Calculated properties

Calculations on Sc$_{\mathrm{Cd}}$ in cubic CdTe with DD-RSH-CAM yield a minimum Sc–Te interatomic distance in charge state +1 of 2.78 Å and a displacement of Sc from the lattice site in charge state +1 of 0.07 Å. With DD-RSH-CAM, we obtain for Sc$_{\mathrm{Bi}}$ in tellurobismuthite (Bi$_2$Te$_3$) a minimum Sc–Te interatomic distance in charge state 0 of 2.96 Å and a displacement of Sc from the lattice site in charge state 0 of 0.23 Å.